Simulation summary

Ni5PdS4 [C2], (100) surface, no spin; r2SCAN; E$_{surf}$: 0.80 J/m^2